First-principles data

Task: estimate the DFT-PBEsol result for the (100) surface of IrCoGe2 (P21) (9.5 Å film).
Answer: γ<sub>surf</sub> 1.8 J/m2

Task: estimate the PET-OMat-S (machine-learned potential) result for the (001) facet of ordered Zr<sub>0.5</sub>Ti<sub>0.5</sub>O<sub>2</sub> (P2<sub>1</sub>) (10.3 Å slab).
Answer: γ<sub>surf</sub> 2.1 J/m2

Task: estimate the r²SCAN+D3(BJ) result for the (010) surface of YIn2GaN4 (Cm) (5.4 Å film).
Answer: γ<sub>surf</sub> 1.5 J/m2

Q: What does DFT-PBEsol give for the (010) facet of NiPtGeSi (P2<sub>1</sub>/m) (5.3 Å slab)?
A: The γ<sub>surf</sub> is 1.7 J/m2.

Task: estimate the PW91 result for the (0001) facet of rhombohedral lanthanum oxyfluoride (R-3m) (13.4 Å slab) (remark: doubtful: it includes the strain energy of another functional's geometry).
Answer: γ<sub>surf</sub> 0.8 J/m2

Q: What does DFT (LDA) give for the (100) surface of Sc5AlN6 (C2/m) (20.1 Å film) (remark: doubtful: it includes the strain energy of another functional's geometry)?
A: The γ<sub>surf</sub> is 1.4 J/m2.

Q: What does DFT (LDA) give for the (10-10) facet of GaSc<sub>2</sub>N<sub>3</sub> (P-3m1) (5.5 Å slab) (remark: doubtful: it includes the strain energy of another functional's geometry)?
A: The γ<sub>surf</sub> is 2.1 J/m2.

Q: What does WC give for the (11-20) facet of ordered Ta<sub>0.5</sub>Nb<sub>0.5</sub>C (P-6m2) (7.4 Å slab) (remark: doubtful: it includes the strain energy of another functional's geometry)?
A: The γ<sub>surf</sub> is 2.5 J/m2.